Calculated properties

According to HSE06, CaZnAl in Imma, no. 74 (remark: doubtful: it includes the strain energy of another functional's geometry) has an E_f of -0.28 eV atom⁻¹.
According to r2SCAN-L, CaLaPdAg in F-43m, no. 216 has an E_f of -0.50 eV atom⁻¹.
At the AM05 level, MgSnO3 in C2/m (remark: doubtful: it includes the strain energy of another functional's geometry) shows an E_f of -2.06 eV atom⁻¹.
At the PBEsol level, ZnSnO3 in C2/m, no. 12 shows an E_f of -1.59 eV atom⁻¹.
At the LDA level, RbYRuH6 in F-43m shows an E_f of -0.46 eV atom⁻¹.
According to BEEF-vdW, Ta2FeCoNi4 in Cmmm, no. 65 has an E_f of -0.23 eV atom⁻¹.
At the LDA level, MgGa2SiN4 in I-42m, no. 121 shows an E_f of -1.16 eV atom⁻¹.
At the PBEsol level, L21 MnFe2Ga in Fm-3m, no. 225 (remark: not the ground state) shows an E_f of -0.12 eV atom⁻¹.
According to SevenNet-0+D3(BJ) (machine-learned potential), CaPbHf2O6 in Imm2 has an E_f of -3.09 eV atom⁻¹.
At the LDA level, CdLa2PbO6 in R3, no. 146 shows an E_f of -2.40 eV atom⁻¹.
At the HSE06 level, CaSiSeO6 in P312, no. 149 shows an E_f of -1.98 eV atom⁻¹.
According to HSE06, TaAlCu4 in F-43m has an E_f of 0.13 eV atom⁻¹.
According to SevenNet-l3i5 (machine-learned potential), Au4Cr in I4/m (remark: not the ground state) has an E_f of -0.01 eV atom⁻¹.
According to HSE06, Ti2VGe2Si4 in C222 has an E_f of -0.47 eV atom⁻¹.
At the SOGGA level, SnPb5Si2 in I-4, no. 82 (remark: doubtful: it includes the strain energy of another functional's geometry) shows an E_f of 0.40 eV atom⁻¹.
According to HSE06, BaMn2SbAs in I4mm, no. 107 (remark: not the ground state; doubtful: it relaxed to a cell whose proportions differ from the given one's by over 8%) has an E_f of -0.77 eV atom⁻¹.